K3Mo2O7I in P6_3/mmc, on the lattice of K3Mo2O7Br
functional: AM05
remark: doubtful
mean electron mass: 3.73 electron masses

Rb2SrPbBr6 in P21/c, -3.6% uniaxial strain along [100], other dimensions held
functional: LDA
mean electron mass: 0.37 electron masses

Ca2OTe in R-3m
functional: PBE
remark: doubtful
mean electron mass: 0.32 electron masses

Rb2ScAgCl6 in P4/mmm, +3% uniaxial strain along [110]
functional: PBEsol
remark: doubtful: the result may have an error that comes from the set-up or the analysis
mean electron mass: 2.80 electron masses

CsTlClF2 in Imm2
functional: r2SCAN+D3(BJ)
remark: doubtful
mean electron mass: 0.67 electron masses

In3GaSe4 in P3m1, +0.75% uniaxial strain along [1-100]
functional: PBE+D3(BJ)
remark: doubtful: the gap is so narrow that the bands may be inverted
mean electron mass: 0.07 electron masses

KLiTa2O6 in Pmm2
functional: r2SCAN+rVV10
mean electron mass: 0.49 electron masses

β-NaS in P6_3/mmc, at 2 GPa
functional: PBE
mean electron mass: 0.51 electron masses

Ba2F3Cl in R3m
functional: PBEsol
mean electron mass: 0.49 electron masses

W2Mo2S5Se3 in Pm, +1.2% uniaxial strain along [100]
functional: GFN1-xTB (tight binding)
mean electron mass: 0.83 electron masses

rutile SnO2 in P4_2/mnm
functional: r2SCAN
mean electron mass: 0.22 electron masses
observed: electron mass = 0.3 m_e (density-of-states)

SnC in R3m, +1.5% biaxial strain in the (0001) plane, other dimensions held
functional: r2SCAN
mean electron mass: 0.06 electron masses

Cs4Cr2S5 in Cm
functional: PBEsol
remark: doubtful
mean electron mass: 2.12 electron masses

Sc4Ga3BN8 in Pm
functional: GLLB-SC
mean electron mass: 0.34 electron masses

GeTeO4 in Cmmm, at 5 GPa
functional: PBE
mean electron mass: 0.88 electron masses

CsPbCl2Br perovskite in P4/mmm, -2% uniaxial strain along [100]
functional: SCAN
mean electron mass: 0.21 electron masses

HfZrTi2S8 in Cmm2, +2% biaxial strain in the (001) plane, other dimensions held
functional: GFN1-xTB (tight binding)
mean electron mass: 3.08 electron masses

InPS4 in I-4, at 1 GPa
functional: PBE
mean electron mass: 0.39 electron masses

alpha-MgCl2 in R-3m
functional: r2SCAN+D3(BJ)-ATM
mean electron mass: 0.38 electron masses

CdI2-type MgI2, +2.4% biaxial strain in the (0001) plane, other dimensions held
functional: vdW-DF2
mean electron mass: 0.26 electron masses

La2ScAlO6 in P4/mmm
functional: r2SCAN
mean electron mass: 0.59 electron masses

Rb2PtC2 in P-3m1
functional: r2SCAN+rVV10
mean electron mass: 0.29 electron masses

B4 MgSe
functional: PBEsol
mean electron mass: 0.19 electron masses

cubic SrSnO3 in Pm-3m
functional: PBE
mean electron mass: 0.20 electron masses

MgSnO3 in R32
functional: r2SCAN+rVV10
mean electron mass: 0.29 electron masses

BaCaTi2O6 in Amm2
functional: PBEsol
remark: doubtful
mean electron mass: 0.72 electron masses

WMo3Te8 in Imm2, -1% uniaxial strain along [100]
functional: rev-vdW-DF2
remark: doubtful
mean electron mass: 0.47 electron masses

Pb2ZrTiO6 in Imm2
functional: PBEsol+U
mean electron mass: 0.34 electron masses

Ga3Al2P4As in Cm, +2% uniaxial strain along [001]
functional: LDA
remark: doubtful
mean electron mass: 0.36 electron masses

thortveitite-type Mg2As2O7 in C2/m
functional: rVV10
mean electron mass: 0.39 electron masses

Hf2SnSiO8 in I-4m2, -4.5% biaxial strain in the (110) plane
functional: r2SCAN
mean electron mass: 0.60 electron masses

Sn4Ge2HfSiO16 in Fmmm, +1.2% shear strain between [001] and [010]
functional: PBE
mean electron mass: 0.22 electron masses